DFT results

Formula	Method	Result	experimental value
zinc oxide (10-10) on top of cubic hafnium oxide (111)	r²SCAN+rVV10 with HSE06 band edges	valence-band offset (ZnO minus HfO2) 0.335 eV; conduction-band offset (ZnO minus HfO2) -2.58 eV	the interface of HfO2 with ZnO: conduction band offset = 2.29 eV (HfO2's edge is the higher)
Fm-3m NaI(100) on Pm-3m SrTiO3(100)	r²SCAN+rVV10 with HSE06 band edges	valence-band offset (NaI minus SrTiO3) 1.74 eV; conduction-band offset (NaI minus SrTiO3) 2.88 eV	-
potassium iodide (110) on top of silver aluminum telluride (110)	r²SCAN+rVV10 with HSE06 band edges	valence-band offset (KI minus AgAlTe2) -1.86 eV; conduction-band offset (KI minus AgAlTe2) 0.886 eV	-
tetragonal germanium dioxide (110) on top of silver cobalt oxide (10-10)	r²SCAN+rVV10 with HSE06 band edges	valence-band offset (GeO2 minus AgCoO2) -2.41 eV; conduction-band offset (GeO2 minus AgCoO2) -1.45 eV	-
rhombohedral gallium oxide (0001) on top of ZnPdF6(0001), fit 2	r²SCAN+rVV10 with HSE06 band edges	valence-band offset (Ga2O3 minus ZnPdF6) 2.04 eV; conduction-band offset (Ga2O3 minus ZnPdF6) 2.77 eV	-
rubidium chloride (100) on top of germanium(100)	r²SCAN+rVV10 with HSE06 band edges	valence-band offset (RbCl minus Ge) -3.77 eV; conduction-band offset (RbCl minus Ge) 1.85 eV	-
Fm-3m CaF2(110) on P21/c La2Si2O7(011)	r²SCAN+rVV10 with HSE06 band edges	valence-band offset (CaF2 minus La2Si2O7) -2.78 eV; conduction-band offset (CaF2 minus La2Si2O7) -0.233 eV	-
calcium sulfide (100) on top of antimony selenide (101), fit 2	r²SCAN+rVV10 with HSE06 band edges	valence-band offset (CaS minus Sb2Se3) -0.0579 eV; conduction-band offset (CaS minus Sb2Se3) 2.00 eV	-
hexagonal cadmium sulfide (0001)A on top of indium phosphide (111)B	r²SCAN+rVV10 with HSE06 band edges	valence-band offset (CdS minus InP) -0.555 eV; conduction-band offset (CdS minus InP) 0.254 eV	the interface of CdS with InP: conduction band offset = 0.56 eV (InP's edge is the higher); the interface of InP with CdS: valence band offset = 0.77 eV (InP's edge is the higher, (110) face, crystalline CdS on InP(110), photoemission)
strontium fluoride (111) on top of Ba2OTe(001)	r²SCAN+rVV10 with HSE06 band edges	valence-band offset (SrF2 minus Ba2OTe) -4.84 eV; conduction-band offset (SrF2 minus Ba2OTe) 1.81 eV	-
aluminum phosphate (10-10) on top of cubic carbon(110), fit 2	r²SCAN+rVV10 with HSE06 band edges	valence-band offset (AlPO4 minus C) -3.27 eV	-
indium antimonide (110) on top of germanium(110)	r²SCAN+rVV10 with HSE06 band edges	valence-band offset (InSb minus Ge) -0.398 eV; conduction-band offset (InSb minus Ge) -0.980 eV	the interface of Ge with InSb: valence band offset = 0 eV (in size, (110) face, amorphous Ge overlayer, photoemission), conduction band offset = 0.5 eV (Ge's edge is the higher, (110) face, amorphous Ge on InSb(110), photoemission)